Simulation summary

DFT (r2SCAN) gives MgTaO3 (space group P-1) a magnetic moment per atom of 0.0 Bohr magnetons per atom.
DFT (r2SCAN) gives orthorhombic GaLaMg₂O₅ (space group Cmcm) a magnetic moment per atom of 0.0 Bohr magnetons per atom.
DFT (r2SCAN) gives V3W5Cu2 (space group P4/mmm) a magnetic moment per atom of 0.0 Bohr magnetons per atom.
Experimentally, CuFe2O4 (spinel, Fd-3m) has a saturation moment per atom of 0.186 μB (from saturation magnetisation). r²SCAN+U predicts that tetragonal CuFe₂O₄ (space group P4₁22) has a magnetic moment per atom of 0.1 Bohr magnetons per atom.
hybrid DFT (HSE06) predicts that triclinic F₁₅O₁₇Te₈ (space group P1̄) has a magnetic moment per atom of 0.0 Bohr magnetons per atom.
r²SCANh predicts that rhombohedral O₁₆Ti₃V₁₀ (space group R3̄m) has a magnetic moment per atom of 0.0 Bohr magnetons per atom.
DFT (r2SCAN) gives rhombohedral O₆Rh₃Sc (space group R3) a magnetic moment per atom of 0.0 Bohr magnetons per atom.
DFT (r2SCAN) predicts that Fe3CoAl4 (space group P4/mmm) has a magnetic moment per atom of 0.0 Bohr magnetons per atom.